## N3 P1 Th3 in #148
HSE06 hybrid DFT results
computed E_g (direct): 1.25 eV